{"formula": "Rh(CH2CHCH2)3(a) → Rh(CH2CHCH2)2(a) + CH2CHCH2(a) on oxygen-precovered rhodium (111) at 5.1 O nm⁻²", "case": "simulation cell of 1.57 nm² in the surface plane", "xc": "harmonic transition-state theory on rev-vdW-DF2", "remark": "this method missed its lab check on clean surfaces' barriers; any barrier to entering the layer is left out; only an estimate, as no saddle converged; may be too fast, as any rise to the separated fragments isn't counted", "log10 of the reactive sticking probability at 300 °C, assuming no blocking by the layer": 0.0}
{"formula": "the reaction Mo(CH2CHCH2)Cp(CO)2* → Mo(CH2CHCH2)Cp(CO)* + CO* on Mo(110) precovered with 2.9 CH2CHCH2 per nm²", "case": "1.75 nm² cell", "xc": "harmonic transition-state theory on optB88-vdW//rev-vdW-DF2", "remark": "the same calculation in rev-vdW-DF2 missed its lab check on clean surfaces' barriers; the layer rearranges into a higher form than its reference, and a lower one may exist; the search may have missed a lower arrangement of the layer; only an estimate, as no saddle converged; may be too fast, as any rise to the separated fragments isn't counted", "log10 of the reactive sticking probability at 300 °C, assuming no blocking by the layer": 0.0}
{"formula": "formation of CH2CH2I* and H* from CH3CH2I* on the Ru(0001) slab with EtCp preadsorbed at a surface density of 1.9 nm⁻²", "case": "simulation cell of 1.59 nm² in the surface plane", "xc": "harmonic transition-state theory on RPBE//rev-vdW-DF2", "remark": "any barrier to entering the layer is left out; the saddle is mainly another motion than the bond's breaking; may be too fast, as any rise to the separated fragments isn't counted; a reactant or product has no intact minimum; further bonds break past the saddle", "log10 of the reactive sticking probability at 300 °C, assuming no blocking by the layer": -3.3}